Simulation summary

Compound  Symmetry  Method  Splitting of the top two valence bands [eV]
Cl1 Pr1 S1  P21/c, #14  r2SCAN+rVV10  0.00